DFT results

DFT-r2SCAN predicts that S substituting for O (6-fold site) in tetragonal SrTiO3 (I4/mcm) (1 in 24) has a substitution energy of 4.44 eV.
DFT-r2SCAN gives Au substituting for Ir in D019 WIr3 (P63/mmc) (1 in 18) a substitution energy of 1.95 eV.
WC predicts that Y(Pt) in half-Heusler TiPtGe (F-43m, #216) (substitution level 1/8) (remark: doubtful: it includes the strain energy of another functional's geometry) has a substitution energy of 6.15 eV.
DFT-r2SCAN predicts that Zr(Bi) (site 1 of 2) in rhombohedral BaBiO₃ (substitution level 1/8) has a substitution energy of -7.50 eV.
r²SCAN+D3(BJ) predicts that Sn(Ag) (site 1 of 2) in Ag₃PS₄ (Pmn2₁, #31) (substitution level 1/12) has a substitution energy of 0.94 eV.
DFT-r2SCAN gives As(S) in ordered Mg₀.₅Cd₀.₅S₀.₅Te₀.₅ (I2₁2₁2₁, #24) (substitution level 1/8) a substitution energy of 2.57 eV.
DFT-r2SCAN gives Sb(Se) in CaSeO₃ (P2₁/c, #14) (substitution level 1/8) (remark: doubtful: two programs disagree under PBEsol) a substitution energy of 0.37 eV.
optB88-vdW predicts that Ga(Si) (next to 1 C) in Si₆CGe₅ (C222, #21) (substitution level 1/12) (remark: doubtful: it includes the strain energy of another functional's geometry) has a substitution energy of 0.07 eV.
DFT-HSE06 predicts that In(V) in CaV₂O₅ (Pmmn, #59) (substitution level 1/8) (remark: not the ground state; doubtful: it includes the strain energy of another functional's geometry) has a substitution energy of 4.82 eV.
PET-MAD-S 1.6 (machine-learned potential) predicts that Ga(Si) (site 4 of 4) in WSi₄C₅ (R3m, #160) (substitution level 1/16) (remark: doubtful: the cells may differ in a second way, such as a distortion that only some of them made, so their differences needn't come from the stated change) has a substitution energy of 1.85 eV.
DFT-HSE06 gives Mg(In) in Ag₄InBi (F-43m, #216) (substitution level 1/4) (remark: doubtful: it includes the strain energy of another functional's geometry) a substitution energy of -0.44 eV.
r²SCAN+D3(BJ) predicts that Se substituting for Te (site 3 of 3) in ZrTe3 (P21/m) (1 in 24) has a substitution energy of -0.33 eV.
r²SCAN+D3(BJ) predicts that Sb(Pt) in 1T-PtSe₂ (P-3m1, #164) (substitution level 1/9) has a substitution energy of 0.94 eV.
DFT (LDA) gives Ag(In) (site 1 of 2) in Ti₂In₅ (P4/mbm, #127) (substitution level 1/20) (remark: doubtful: it includes the strain energy of another functional's geometry) a substitution energy of 0.56 eV.
DFT-r2SCAN gives As(Ge) (site 4 of 4) in Ge₄C (P-1, #2) (substitution level 1/24) a substitution energy of 0.23 eV.
DFT-PBEsol predicts that Mn substituting for Mg in MgSn2 (R32) (1 in 8) has a substitution energy of 1.30 eV.
rVV10 gives Sn(Bi) (site 3 of 4) in BiBr (P-1, #2) (substitution level 1/16) (remark: doubtful) a substitution energy of 0.73 eV.
optPBE-vdW predicts that substitutional B on the Zn site in ZnCuBa2O4 (P4/mmm, tetragonal) (1/4 substitution) (remark: doubtful: it includes the strain energy of another functional's geometry) has a substitution energy of -2.33 eV.
optB88-vdW predicts that a vanadium-for-molybdenum substitution (site 6 of 7) in Ti₃Mo₁₃ (Amm2, #38) (substitution level 1/26) (remark: doubtful: it includes the strain energy of another functional's geometry) has a substitution energy of -0.04 eV.
DFT-HSE06 predicts that I(Se) in La₃BiSe₂ (P-3m1, #164) (substitution level 1/8) has a substitution energy of 1.95 eV.
DFT (LDA) gives Cu(Ag) in AuAg₂ (I4/mmm, #139) (substitution level 1/18) (remark: doubtful: it includes the strain energy of another functional's geometry) a substitution energy of 0.35 eV.
MS0 predicts that Pb(Al) in Zr₆AlC₄ (P2₁/m, #11) (substitution level 1/4) (remark: doubtful: it includes the strain energy of another functional's geometry) has a substitution energy of -0.02 eV.
OFR2 predicts that Pb(Al) (site 1 of 2) in D022 TaAl₃ (I4/mmm, #139) (substitution level 1/27) (remark: doubtful: it includes the strain energy of another functional's geometry) has a substitution energy of 2.65 eV.
PET-MAD-S 1.6 (machine-learned potential) predicts that Mg(Al) (next to 2 P and 2 Sb) in Al₃PAsSb (C222₁, #20) (substitution level 1/12) has a substitution energy of 0.47 eV.
DFT-HSE06 predicts that I(Te) (6-fold site) in Nb₃Te₄ (P6₃/m, #176) (substitution level 1/16) has a substitution energy of 0.76 eV.
DFT-PBEsol gives O(N) (next to 3 Ca and 3 Zr) in Ca₄Zr₃TaN₈ (R-3m, #166) (substitution level 1/16) a substitution energy of -2.65 eV.
DFT-PBEsol gives Zn substituting for Sn (6-fold site) in Ir2PdSn4 (R-3m) (1 in 16) a substitution energy of 1.12 eV.
r²SCAN+rVV10 predicts that Fe(Co) in CaCo₂In₉ (P6/mmm, #191) (substitution level 1/6) has a substitution energy of 0.76 eV.
DFT-r2SCAN predicts that Si(Al) in ordered CaGa₀.₅Al₀.₅ (Cmcm, #63) (substitution level 1/8) has a substitution energy of 0.13 eV.
DFT-r2SCAN predicts that Ir(Rh) in Mn₃Rh₂Se₈ (C2/m, #12) (substitution level 1/4) (remark: not the ground state) has a substitution energy of 0.54 eV.
PET-OMat-S (machine-learned potential) gives Hf(V) in V₂PtSi₂ (P4/mbm, #127) (substitution level 1/12) a substitution energy of -0.74 eV.
r²SCAN+rVV10 gives Pb(Ti) in L12 TiPt₃ (substitution level 1/8) a substitution energy of 3.14 eV.